Simulation summary

Q: What does r2SCAN with semicore states give for an O atom (bonded to 2 In, 1 Ga and 1 Zn at 1.94 to 2.37 Å) in a-In–Ga–Zn–O with cation ratio In:Ga:Zn = 1:3:2 (pristine structure from quench run 4) (remark: such values missed their lab check; a learned potential made the glass)?
A: The quadrupole coupling C_Q of ¹⁷O is 4.62 MHz.

Task: estimate the r²SCAN result for B (interstitial) at the MoSi2(110)∥SiC(111) coincidence interface (tetragonal MoSi2, Si-terminated 3C-SiC) (most stable interstitial configuration, interfacial area of 0.71 nm² per solute, 4:9 surface-cell matching, rotated 0.1°, strains of -2% and -2.3% applied to SiC) (remark: not checked against measurements; an idealized interface, with no sites tried inside the SiC).
Answer: segregation energy from an interstitial site in bulk MoSi2 (negative if bound) -1.87 eV